{"compound": "K3Cu2NiF9", "space_group": "C2", "method": "r²SCAN+U", "K 3p electron count per atom (filled states)": 6.0, "barycentre of the filled part of the K 3p band referenced to the valence band edge E_v [eV]": -11.05, "Cu 3d electron count per atom (filled states)": 9.1, "barycentre of the filled part of the Cu 3d band referenced to the valence band edge E_v [eV]": -3.20, "Ni 3d electron count per atom (filled states)": 8.1, "barycentre of the filled part of the Ni 3d band referenced to the valence band edge E_v [eV]": -2.11}
{"compound": "RuCl2F5", "space_group": "#2", "method": "r²SCAN+rVV10", "Ru 4d electron count per atom (filled states)": 5.3, "centre of gravity of the occupied Ru 4d states with respect to the Fermi energy [eV]": -5.31, "Cl 3p electron count per atom (filled states)": 4.8, "centre of gravity of the occupied Cl 3p states with respect to the Fermi energy [eV]": -2.49, "F 2p electron count per atom (filled states)": 5.4, "centre of gravity of the occupied F 2p states with respect to the Fermi energy [eV]": -4.66}
{"compound": "CaScSe2", "space_group": "R-3m", "method": "r²SCAN", "Sc 3d electron count per atom (filled states)": 1.9, "centre of gravity of the occupied Sc 3d states with respect to the Fermi energy [eV]": -3.22, "Se 4p electron count per atom (filled states)": 5.1, "centre of gravity of the occupied Se 4p states with respect to the Fermi energy [eV]": -4.79}
{"compound": "Mg3Rh2Ga7", "space_group": "#15", "method": "r²SCAN", "Rh 4d electron count per atom (filled states)": 8.5, "centre of gravity of the occupied Rh 4d states with respect to the Fermi energy [eV]": -3.11, "Ga 4s electron count per atom (filled states)": 1.2, "centre of gravity of the occupied Ga 4s states with respect to the Fermi energy [eV]": -6.61, "Ga 4p electron count per atom (filled states)": 2.3, "centre of gravity of the occupied Ga 4p states with respect to the Fermi energy [eV]": -3.64}
{"compound": "ZnCoPuO6", "space_group": "#163", "method": "r²SCAN+U", "Zn 3d electron count per atom (filled states)": 9.9, "barycentre of the filled part of the Zn 3d band referenced to the valence band edge E_v [eV]": -4.68, "Co 3d electron count per atom (filled states)": 7.1, "barycentre of the filled part of the Co 3d band referenced to the valence band edge E_v [eV]": -2.48, "Pu 6d electron count per atom (filled states)": 1.6, "barycentre of the filled part of the Pu 6d band referenced to the valence band edge E_v [eV]": -4.32}
{"compound": "SrB2S4", "space_group": "#66", "method": "r²SCAN", "B 2p electron count per atom (filled states)": 2.3, "S 3p electron count per atom (filled states)": 4.6, "barycentre of the filled part of the S 3p band referenced to the valence band edge E_v [eV]": -2.63}
{"compound": "La3PdSi3", "space_group": "#12", "method": "r²SCAN", "La 5d electron count per atom (filled states)": 2.1, "centre of gravity of the occupied La 5d states with respect to the Fermi energy [eV]": -2.15, "La 4f electron count per atom (filled states)": 0.2, "centre of gravity of the occupied La 4f states with respect to the Fermi energy [eV]": -1.72, "Pd 4d electron count per atom (filled states)": 9.2, "centre of gravity of the occupied Pd 4d states with respect to the Fermi energy [eV]": -3.47}
{"compound": "C4H12Cl2FeO4", "space_group": "#14", "method": "r²SCAN+rVV10", "O 2p electron count per atom (filled states)": 4.6, "barycentre of the filled part of the O 2p band referenced to the valence band edge E_v [eV]": -6.70, "Cl 3p electron count per atom (filled states)": 5.6, "barycentre of the filled part of the Cl 3p band referenced to the valence band edge E_v [eV]": -3.79}
{"compound": "C10H10Br2Cl6N2Sn", "space_group": "P21/c", "method": "r²SCAN+rVV10", "Cl 3p electron count per atom (filled states)": 5.5, "barycentre of the filled part of the Cl 3p band referenced to the valence band edge E_v [eV]": -1.08}
{"compound": "MgIr4Zn8", "space_group": "I4/mmm", "method": "r²SCAN", "Ir 5d electron count per atom (filled states)": 8.6, "centre of gravity of the occupied Ir 5d states with respect to the Fermi energy [eV]": -2.75, "Zn 3d electron count per atom (filled states)": 10, "centre of gravity of the occupied Zn 3d states with respect to the Fermi energy [eV]": -7.42}
{"compound": "SrAu2S4", "space_group": "#88", "method": "r²SCAN", "Au 5d electron count per atom (filled states)": 9.1, "barycentre of the filled part of the Au 5d band referenced to the valence band edge E_v [eV]": -4.33, "S 3p electron count per atom (filled states)": 4.8, "barycentre of the filled part of the S 3p band referenced to the valence band edge E_v [eV]": -2.33}
{"compound": "YMnInTe3", "space_group": "#63", "method": "r²SCAN+rVV10", "Te 5s electron count per atom (filled states)": 1.8, "barycentre of the filled part of the Te 5s band referenced to the valence band edge E_v [eV]": -10.94, "Te 5p electron count per atom (filled states)": 4.6, "barycentre of the filled part of the Te 5p band referenced to the valence band edge E_v [eV]": -2.44}
{"compound": "Pd8CuGa2", "space_group": "#71", "method": "r²SCAN", "Pd 4d electron count per atom (filled states)": 9.3, "centre of gravity of the occupied Pd 4d states with respect to the Fermi energy [eV]": -2.59, "Cu 3d electron count per atom (filled states)": 9.7, "centre of gravity of the occupied Cu 3d states with respect to the Fermi energy [eV]": -2.11, "Ga 4s electron count per atom (filled states)": 1.1, "centre of gravity of the occupied Ga 4s states with respect to the Fermi energy [eV]": -7.05}
{"compound": "C24H28Ni2", "space_group": "#2", "method": "r²SCAN+rVV10", "Ni 3d electron count per atom (filled states)": 8.6, "barycentre of the filled part of the Ni 3d band referenced to the valence band edge E_v [eV]": -2.53, "C 2p electron count per atom (filled states)": 3.1, "barycentre of the filled part of the C 2p band referenced to the valence band edge E_v [eV]": -6.86, "H 1s electron count per atom (filled states)": 0.6, "barycentre of the filled part of the H 1s band referenced to the valence band edge E_v [eV]": -7.20}
{"compound": "zinc-blende GaN", "space_group": "#216", "method": "r²SCAN", "Ga 4s electron count per atom (filled states)": 0.7, "barycentre of the filled part of the Ga 4s band referenced to the valence band edge E_v [eV]": -7.26, "Ga 4p electron count per atom (filled states)": 1.0, "barycentre of the filled part of the Ga 4p band referenced to the valence band edge E_v [eV]": -3.33, "N 2p electron count per atom (filled states)": 4.2, "barycentre of the filled part of the N 2p band referenced to the valence band edge E_v [eV]": -2.84}
{"compound": "Ba2Sr3Au4", "space_group": "#14", "method": "r²SCAN", "Ba 5p electron count per atom (filled states)": 6.0, "centre of gravity of the occupied Ba 5p states with respect to the Fermi energy [eV]": -14.43, "Au 5d electron count per atom (filled states)": 9.9, "centre of gravity of the occupied Au 5d states with respect to the Fermi energy [eV]": -4.71}
{"compound": "Sr2FeGeO6", "space_group": "#225", "method": "r²SCAN+U", "Fe 3d electron count per atom (filled states)": 5.6, "centre of gravity of the occupied Fe 3d states with respect to the Fermi energy [eV]": -5.84, "Ge 4s electron count per atom (filled states)": 0.6, "centre of gravity of the occupied Ge 4s states with respect to the Fermi energy [eV]": -8.09, "Ge 4p electron count per atom (filled states)": 0.9, "centre of gravity of the occupied Ge 4p states with respect to the Fermi energy [eV]": -4.92}
{"compound": "C9H9N3O5", "space_group": "#2", "method": "r²SCAN+rVV10", "C 2p electron count per atom (filled states)": 2.7, "barycentre of the filled part of the C 2p band referenced to the valence band edge E_v [eV]": -4.61, "H 1s electron count per atom (filled states)": 0.7, "barycentre of the filled part of the H 1s band referenced to the valence band edge E_v [eV]": -4.97, "O 2p electron count per atom (filled states)": 4.4, "barycentre of the filled part of the O 2p band referenced to the valence band edge E_v [eV]": -3.23}
{"compound": "PrBi", "space_group": "#225", "method": "r²SCAN+rVV10", "Pr 5d electron count per atom (filled states)": 2.0, "Bi 6s electron count per atom (filled states)": 1.6, "centre of gravity of the occupied Bi 6s states with respect to the Fermi energy [eV]": -10.52, "Bi 6p electron count per atom (filled states)": 3.8, "centre of gravity of the occupied Bi 6p states with respect to the Fermi energy [eV]": -1.99}
{"compound": "Ti3Rh", "space_group": "Immm", "method": "r²SCAN", "Ti 3d electron count per atom (filled states)": 2.9, "centre of gravity of the occupied Ti 3d states with respect to the Fermi energy [eV]": -1.56, "Rh 4d electron count per atom (filled states)": 8.3, "centre of gravity of the occupied Rh 4d states with respect to the Fermi energy [eV]": -3.45}
{"compound": "Nb4Cr2Al3C3", "space_group": "#15", "method": "r²SCAN", "Nb 4d electron count per atom (filled states)": 4.2, "centre of gravity of the occupied Nb 4d states with respect to the Fermi energy [eV]": -3.26, "Cr 3d electron count per atom (filled states)": 5.0, "centre of gravity of the occupied Cr 3d states with respect to the Fermi energy [eV]": -2.39, "Al 3p electron count per atom (filled states)": 2.2, "centre of gravity of the occupied Al 3p states with respect to the Fermi energy [eV]": -3.23}
{"compound": "Sc8RuBi2", "space_group": "#71", "method": "r²SCAN", "Sc 3d electron count per atom (filled states)": 1.9, "centre of gravity of the occupied Sc 3d states with respect to the Fermi energy [eV]": -1.49, "Ru 4d electron count per atom (filled states)": 7.5, "centre of gravity of the occupied Ru 4d states with respect to the Fermi energy [eV]": -2.63, "Bi 6s electron count per atom (filled states)": 1.7, "centre of gravity of the occupied Bi 6s states with respect to the Fermi energy [eV]": -11.85}
{"compound": "Ni4Zn3In", "space_group": "#166", "method": "r²SCAN", "Ni 3d electron count per atom (filled states)": 9.0, "centre of gravity of the occupied Ni 3d states with respect to the Fermi energy [eV]": -1.77, "Zn 3d electron count per atom (filled states)": 10, "centre of gravity of the occupied Zn 3d states with respect to the Fermi energy [eV]": -7.43, "In 5s electron count per atom (filled states)": 1.3, "centre of gravity of the occupied In 5s states with respect to the Fermi energy [eV]": -6.87}
{"compound": "Sc2PdPt3Si4", "space_group": "#115", "method": "r²SCAN", "Sc 3d electron count per atom (filled states)": 1.8, "centre of gravity of the occupied Sc 3d states with respect to the Fermi energy [eV]": -2.14, "Pd 4d electron count per atom (filled states)": 9.2, "centre of gravity of the occupied Pd 4d states with respect to the Fermi energy [eV]": -4.26, "Pt 5d electron count per atom (filled states)": 8.9, "centre of gravity of the occupied Pt 5d states with respect to the Fermi energy [eV]": -4.86}